Calculated properties

[detailed balance with unit sticking on r2SCAN+rVV10//rev-vdW-DF2] CO/ZrSi2(021) (c < a < b setting, Si-terminated) (remark: the same calculation in rev-vdW-DF2 missed its lab check on binding energies): log10 of the desorption rate constant in s⁻¹ at 200 °C = 4.3, log10 of the desorption rate constant in s⁻¹ at 300 °C = 6.2, log10 of the desorption rate constant in s⁻¹ at 400 °C = 7.6